{"formula": "Mo on Ta's site in amorphous Ir45Ta55", "case": "mean over sites", "xc": "PBEsol on r2SCAN geometries", "remark": "the same calculation in r2SCAN missed its lab check; a learned potential made the glass; only 2 sites gave a value; sites were chosen for an easy hop of the host's atom", "vacancy-assisted diffusion activation energy measured from the Ta self-diffusion value (difference of migration barriers, less the binding to the vacancy) [eV]": 0.89}
{"formula": "B substituting for Ta in amorphous Ru₅₀Ta₅₀", "case": "mean over sites", "xc": "RPBE on r2SCAN geometries", "remark": "the same calculation in r2SCAN missed its lab check; a learned potential made the glass; some hops differ from the host atom's; only 1 site gave a value; sites were chosen for an easy hop of the host's atom", "vacancy-assisted diffusion activation energy measured from the Ta self-diffusion value (difference of migration barriers, less the binding to the vacancy) [eV]": -0.58}
{"formula": "Cu substituting for Ta in amorphous TaB₂", "case": "mean over sites", "xc": "r²SCAN", "remark": "not checked against measurements; a learned potential made the glass; some hops end in hardly any well; some hops differ from the host atom's; sites were chosen for an easy hop of the host's atom", "vacancy-assisted diffusion activation energy measured from the Ta self-diffusion value (difference of migration barriers, less the binding to the vacancy) [eV]": -1.47}
{"formula": "Mo substituting for Ta in amorphous Ta₅₀N₃₂O₁₈", "case": "mean over sites", "xc": "r²SCAN", "remark": "not checked against measurements; a learned potential made the glass; the electronic state varies in some hops; some hops differ from the host atom's; sites were chosen for an easy hop of the host's atom", "vacancy-assisted diffusion activation energy measured from the Ta self-diffusion value (difference of migration barriers, less the binding to the vacancy) [eV]": 0.42}
{"formula": "Pd on Ta's site in amorphous TaN", "case": "mean over sites", "xc": "RPBE on r2SCAN geometries", "remark": "not checked against measurements; a learned potential made the glass; some hops differ from the host atom's; some hops end in hardly any well; only 2 sites gave a value; sites were chosen for an easy hop of the host's atom", "vacancy-assisted diffusion activation energy measured from the Ta self-diffusion value (difference of migration barriers, less the binding to the vacancy) [eV]": -1.73}
{"formula": "La on Ta's site in amorphous TaN", "case": "mean over sites", "xc": "r²SCAN", "remark": "not checked against measurements; a learned potential made the glass; some hops differ from the host atom's; other atoms move most in some hops; some hops don't start from their lowest state; sites were chosen for an easy hop of the host's atom", "vacancy-assisted diffusion activation energy measured from the Ta self-diffusion value (difference of migration barriers, less the binding to the vacancy) [eV]": -3.62}
{"formula": "K on Ta's site in amorphous TaN", "case": "mean over sites", "xc": "PBEsol on r2SCAN geometries", "remark": "not checked against measurements; a learned potential made the glass; other atoms move most in some hops; some hops don't start from their lowest state; some hops differ from the host atom's; only 1 site gave a value; sites were chosen for an easy hop of the host's atom", "vacancy-assisted diffusion activation energy measured from the Ta self-diffusion value (difference of migration barriers, less the binding to the vacancy) [eV]": -2.06}
{"formula": "Mo substituting for Ta in amorphous Ru₅₀Ta₅₀", "case": "mean over sites", "xc": "r²SCAN", "remark": "this method missed its lab check; a learned potential made the glass; only 2 sites gave a value; sites were chosen for an easy hop of the host's atom", "vacancy-assisted diffusion activation energy measured from the Ta self-diffusion value (difference of migration barriers, less the binding to the vacancy) [eV]": 0.32}